First-principles data

Q: What does r2SCAN+rVV10 give for a slab model of the orthorhombic Pca21 HfO₂ (010) surface (free-standing, 6 cation layers) (polar axis c, with 1 × (O replaced by NH) on each face per 26 Å² cell) (remark: not checked against measurements)?
A: The effective coordination number (ECoN) of cation layer 1, counted from the surface (average of the two surfaces) is 5.1, the effective coordination number (ECoN) of cation layer 2, counted from the surface (average of the two surfaces) is 6.1 and the effective coordination number (ECoN) of cation layer 3, counted from the surface (average of the two surfaces) is 6.8.

Task: estimate the r2SCAN+rVV10 result for a slab model of the orthorhombic Pca21 Hf₀.₅Zr₀.₅O₂ (011) surface (free-standing, 7 cation layers) (polar axis c, Hf and Zr in alternate planes, bare) (remark: not checked against measurements; it may have no barrier to the lower form; only metastable).
Answer: effective co-ordination number of cation layer 1, counting inwards from the face with positive bound polarisation charge 5.3, effective co-ordination number of cation layer 2, counting inwards from the face with positive bound polarisation charge 6.7, effective co-ordination number of cation layer 3, counting inwards from the face with positive bound polarisation charge 6.2, effective co-ordination number of cation layer 4, counting inwards from the face with positive bound polarisation charge 6.4, effective co-ordination number of cation layer 5, counting inwards from the face with positive bound polarisation charge 6.5 and effective co-ordination number of cation layer 6, counting inwards from the face with positive bound polarisation charge 6.4

Task: estimate the r2SCAN+rVV10 result for a slab model of the orthorhombic Pca21 ZrO₂ (101) surface (free-standing, 8 cation layers) (polar axis c, with 1 × (O replaced by 2 Cl) on each face per 37 Å² cell, faces named by its polarization as cut) (remark: not checked against measurements; the film left that phase as it relaxed, and what it became depends on the search).
Answer: effective co-ordination number of cation layer 1, counting inwards from the face with positive bound polarisation charge 5.8, effective co-ordination number of cation layer 2, counting inwards from the face with positive bound polarisation charge 6.2, effective co-ordination number of cation layer 3, counting inwards from the face with positive bound polarisation charge 6.8, effective co-ordination number of cation layer 4, counting inwards from the face with positive bound polarisation charge 6.7, effective co-ordination number of cation layer 5, counting inwards from the face with positive bound polarisation charge 6.7 and effective co-ordination number of cation layer 6, counting inwards from the face with positive bound polarisation charge 6.7